Calculated properties

Task: estimate the r²SCAN+U+rVV10 result for CdMnGeO4 (Imma).
Answer: net magnetization 0.0 Bohr magnetons per atom

Task: estimate the r2SCAN meta-GGA result for CrRuAl3 (I4mm).
Answer: net magnetization 0.0 Bohr magnetons per atom

Task: estimate the r2SCAN meta-GGA result for WSi$_3$ (P4$_2$/mnm).
Answer: net magnetization 0.0 Bohr magnetons per atom

Q: What does r2SCAN meta-GGA give for CrCoIrPdPtZn$_3$ (P4/nmm) (remark: the magnetic order is undecided)?
A: The net magnetization is 0.0 Bohr magnetons per atom.

Q: What does rev-vdW-DF2 give for SbTeCl (F-43m)?
A: The net magnetization is 0.0 Bohr magnetons per atom.

Q: What does r2SCAN meta-GGA give for Ga$_8$C (P2$_1$/m)?
A: The net magnetization is 0.0 Bohr magnetons per atom.

Q: What does r2SCAN meta-GGA give for In$_2$HfO$_5$ (P1)?
A: The net magnetization is 0.0 Bohr magnetons per atom.

Q: What does r2SCAN meta-GGA give for Al$_2$RuO$_6$ (P4$_2$/mnm)?
A: The net magnetization is 0.2 Bohr magnetons per atom.

Task: estimate the r2SCAN meta-GGA result for MnRu$_7$Si$_8$ (R3).
Answer: net magnetization 0.0 Bohr magnetons per atom

Q: What does r²SCAN+U give for CuFeCrO$_3$ (P2$_1$/m) (remark: the magnetic order is undecided)?
A: The net magnetization is 0.2 Bohr magnetons per atom.

Q: What does r2SCAN meta-GGA give for BaCoTe3 (No. 11)?
A: The net magnetization is 0.0 Bohr magnetons per atom.

Task: estimate the r²SCAN+U result for NiHfO$_3$ (R-3).
Answer: net magnetization 0.0 Bohr magnetons per atom

Task: estimate the r2SCAN meta-GGA result for V$_6$ZnSn (P4/mmm).
Answer: net magnetization 0.0 Bohr magnetons per atom

Task: estimate the r²SCAN+rVV10 result for Al$_2$O$_2$(CO$_3$) (P-1).
Answer: net magnetization 0.0 Bohr magnetons per atom

Q: What does r²SCAN+rVV10 give for NaSbTe$_2$ (R-3m)?
A: The net magnetization is 0.0 Bohr magnetons per atom.

Task: estimate the r2SCAN meta-GGA result for Ba2V2Se5 (P-1) (remark: the magnetic order is undecided).
Answer: net magnetization 0.4 Bohr magnetons per atom